First-principles data

When TlPF6 in R-3 is calculated with DD-r²SCANH with spin-orbit coupling, the lowest direct band-to-band transition energy minus band gap in DD-r2SCANH is 0.07 eV. When tetragonal Be₂PoTe in P4̄m2, #115 is calculated with HSE06, the net magnetization is 0.00 μ_B/atom. We ran r2SCAN on trigonal LiHf₂ZrRu₂Ir₃Al₂Si in P3m1, #156 and found that its ρ_calc is 12.03 g cm⁻³ and its crystal binding energy relative to isolated atoms is 6.44 eV atom⁻¹. We ran HSE06 on monoclinic MgAl₄GeN₆ in P2₁, #4 and found that its calculated E_g^dir is 4.77 eV and its calculated E_gap with SO coupling is 4.77 eV.